{"formula": "La2Cu6Si3", "sg": "P-62m", "xc": "r2SCAN", "formation energy per atom [eV per atom]": -0.35}
{"formula": "CaAmV2O8", "sg": "I-4m2", "xc": "r2SCAN", "magnitude of the Am spin magnetic moment with spin-orbit coupling [μB]": 4.47, "total spin mag. moment incl. SO coupling [μB per formula unit]": 4.83}
{"formula": "CeZr2F11", "sg": "Ibam", "xc": "r2SCAN+U shifted to the HSE06 gap", "static refractive index n(0)": 1.49, "clamped-ion dielectric permittivity ε(∞)": 2.22, "refractive index n (λ = 589 nm)": 1.50, "Δn (long-wavelength limit)": 0.012, "birefringence Δn at 589 nm": 0.013, "ν_d": 82}
{"formula": "double perovskite Sr2ZnUO6", "xc": "r2SCAN shifted to the HSE06 gap", "lowest photon energy with direct absorption coefficient α_dir ≥ 1 μm⁻¹ [eV]": 4.60, "calculated absorption onset relative to the band gap [eV]": 0.94, "lowest photon energy with direct absorption coefficient α_dir ≥ 10 μm⁻¹ [eV]": 4.91, "α_direct at λ = 589 nm [per μm]": 0.00, "theoretical maximum power conversion efficiency of a 0.5 μm thick solar cell from direct absorption [%]": 0.1}